* amorphous InGaZnO₄ with a low mass density of 5.24 g cm⁻³, O atom (neighbours Ga at 1.82 Å (which has 4 O), Zn at 1.94 Å (3 O), Zn at 1.96 Å (4 O); 2.62 Å from the defect) at interstitial H (charge -1; as H on metal; nearest metals Zn at 1.7 Å, Zn at 1.8 Å, Zn at 2.9 Å, In at 3.0 Å and Ga at 3.6 Å): r2SCAN meta-GGA (remark: such values missed their lab check; a learned potential made the glass; usually not the lowest form at this charge; includes a lasting rearrangement of the glass; the sign means little, as η is near 1) quadrupole coupling C_Q of ¹⁷O 3.82 MHz, field-gradient asymmetry η 0.90